First-principles data

According to PBEsol ΔSCF on r²SCAN+rVV10 geometries, a surface Co atom (bonded to 9 Co, and to C of the adsorbate; level with the adsorbate-free surface's top heavy atom) beside intact adsorbed PhSH on bare Co(0001) surface (areal coverage of 1.19 per square nanometer) (remark: its lab check passed, but had no case like this; at best metastable, as a reacted form is lower; about the mean of a spin-split line) has a binding energy offset of the cobalt 2p3/2 photoemission peak from the substrate's own peak of -0.15 eV.